DFT results

| Formula | Case | Method | Remark | Result |
|---|---|---|---|---|
| interstitial H in amorphous InGaZnO4 of low density (5.53 g/cm³) | 168-atom sample no. 5 | DD-PBE0 + transition-state theory with r2SCAN prefactors | a learned potential made the glass; the activation energy is too high, to judge by measurements | log10 of the defect's diffusivity in cm²/s (at 100 °C, Fermi level at the conduction band minimum, with trapping at charge -1) -22.7; log10 of the defect's diffusivity in cm²/s (at 200 °C, Fermi level at the conduction band minimum, with trapping at charge -1) -18.2; log10 of the defect's diffusivity in cm²/s (at 300 °C, Fermi level at the conduction band minimum, with trapping at charge -1) -15.3; log10 of the defect's diffusivity in cm²/s (at 400 °C, Fermi level at the conduction band minimum, with trapping at charge -1) -13.3 |
| V_O defect in amorphous In-Ga-Zn oxide, In/Ga/Zn = 2/1/1 | S1 (171-atom structural model) | HISS + transition-state theory with r2SCAN prefactors | a learned potential made the glass; not checked against measurements; corrected for the glass's own relaxation | log10 of the defect's diffusivity in cm²/s (charge +2, at 100 °C) -23.6; log10 of the defect's diffusivity in cm²/s (charge +2, at 200 °C) -18.7; log10 of the defect's diffusivity in cm²/s (charge +2, at 300 °C) -15.4; log10 of the defect's diffusivity in cm²/s (charge +2, at 400 °C) -13.1 |